DFT results

Within r2SCAN+D4, digallium pentatelluride in I4/m, tetragonal is found to have a V/N of 31.7 Å3/atom.
Within r2SCAN+rVV10, a 2D form of Mg2SnBr6 is found to have an IP of 6.43 eV.
A sheet of TiReS2Se2 was studied in DFT-LDA, where its D(E) averaged from about 0.2 eV below to about 0.2 eV above EF equals 0.346 states/eV per atom.
PtAuPd2Zn4 in Pmmm, orthorhombic was studied in DFT (PBEsol), where its D(E) averaged from about 0.2 eV below to about 0.2 eV above EF equals 0.265 states/eV per atom.